Computed values

β-Si3N4(0001) with 6.0 F and 6.0 NH per nm², surface N atom (bonded to 2 Si, and to F of the adsorbate; 2.8 Å below the adsorbate-free surface's top heavy atom) beside reacted F2 (split into F (on N) and F (on Si)), coverage 0.67 per nm²; r²SCAN+rVV10 (remark: other products may be lower); d_min(N–Si): 1.77 angstrom; max. N-Si bond distance: 1.78 angstrom; N–F bond length to the adsorbate: 1.50 angstrom